Simulation summary

crystal & space group & method & remark & D(E) averaged from about 0.4 eV below to about 0.4 eV above E$_{F}$ [states/eV per atom] \\
\hline
KO3 & I4/mcm & PBE+D4 & doubtful & 0.660 \\